- acac dissociation from adsorbed Al(acac)(CH<sub>3</sub>)<sub>2</sub> to Al(CH<sub>3</sub>)<sub>2</sub>* + acac* on Ru(10-11), acac: acetylacetonate: optB88-vdW//rev-vdW-DF2 (remark: the same calculation in rev-vdW-DF2 missed its lab check; the path may rise further; only an estimate, as no saddle converged) reaction barrier measured from the adsorbed reactant 1.60 eV, saddle-point energy with respect to the gaseous reactant -1.30 eV